{"formula": "α-BeO", "case": "Mg_i center", "xc": "r²SCAN", "remark": "the guest may have taken a host atom's site; may be far off, from a poor partition", "Bader charge of the Mg atom in charge state 0 [e]": 1.71}
{"formula": "cubic Y2O3", "sg": "Ia-3", "case": "interstitial Mg", "xc": "r²SCAN", "remark": "this charge state isn't settled", "Bader charge of the Mg atom in charge state +2 [e]": 1.70, "Bader charge of the Mg atom in charge state 0 [e]": 1.70}
{"formula": "bare MgO(100)", "case": "top Mg atom (originally bonded to 5 O) carrying 2 acnac (the surface has 2 H on its O atoms; acnac = 4-iminopent-2-en-2-olate), 1.41 nm² cell", "xc": "r²SCAN+rVV10", "Mg Bader charge [e]": 1.74, "net Bader charge of all ligands [e]": -1.86, "Mg atom outward displacement [Å]": 2.11, "minimum Mg-surface bond length [Å]": 1.96, "residual coordination number of the Mg atom to the surface": 1}
{"formula": "HfZrO4", "sg": "Cmmm, #65", "case": "Mg_Hf center", "xc": "r²SCAN", "Bader charge of the Mg atom in charge state 0 [e]": 1.77, "Bader charge of the Mg atom in charge state -2 [e]": 1.77}
{"formula": "alpha-AlF3", "sg": "R-3c, #167", "case": "Mg_i center", "xc": "r²SCAN", "Bader charge of the Mg atom in charge state +2 [e]": 1.81}
{"formula": "clean GaN(10-10), strained by +3.0% in its plane", "case": "neutral Mg atom on Ga's site, 1.40 nm² cell", "xc": "r²SCAN+rVV10", "remark": "a carrier lies partly on the slab's underside; its electronic state is in doubt", "Bader charge of the Mg atom (in the sixth atomic layer) [e]": 1.70}
{"formula": "4H-SiC", "case": "Mg_Si center, lattice site of multiplicity 2 and Wyckoff letter a, bonded to 4 C, bond lengths averaging 1.88 Å", "xc": "r²SCAN", "Bader charge of the Mg atom in charge state -2 [e]": 1.65}